Simulation summary

* bare Ru(0001) versus amorphous SiO2 with 4.1 Si-CH3 per nm², initial uptake of tricarbonyl(trimethylenemethane)ruthenium after the inhibitor aniline (100 Pa; a layer with a one-molecule gap in each cell wherever it stays), precursor partial pressure 10 Pa: transition-state theory on rev-vdW-DF2//r²SCAN+rVV10 (no better than guessing on published processes) (remark: this method missed its lab check on sticking probabilities; first steps on ideal surfaces, not a film's selectivity; one patch of a glass that a learned potential made; the slab may have a lower form; this approach missed its lab check on selectivity; uptake on Ru(0001) may be too high; uptake on methylated SiO2 is rough) log10 of the uptake rate on Ru(0001) over that on methylated SiO2 (150 °C) 19.4, log10 of the uptake rate on Ru(0001) over that on methylated SiO2 (250 °C) 16.1, log10 of the uptake rate on Ru(0001) over that on methylated SiO2 (350 °C) 13.8